Computed values

At the PBEsol ΔSCF on HSE06 geometries level, a Zr atom (bonded to 6 O at 2.06 to 2.33 Å and 1 Al at 3.19 Å; 2.3 Å from the defect's centre; 0.6 Å into the amorphous ZrO2 from the interface) at an O vacancy (charge 0; 0.9 Å into the amorphous Al2O3 from the interface) in a stack of amorphous ZrO2 film on amorphous Al2O3 (remark: atoms' shifts narrowly missed their lab check; one small model of the interface; includes a wider rearrangement of the stack) shows a zirconium 3d binding energy minus its average over the interior of the amorphous ZrO2 lacking the defect of -0.27 eV, a Zr 3d initial-state shift with respect to the average binding energy in the interior of the amorphous ZrO2 without the defect of 0.08 eV and a Zr 3d CLS, screening part (ref. mean line inside defect-free a-ZrO2) of -0.35 eV.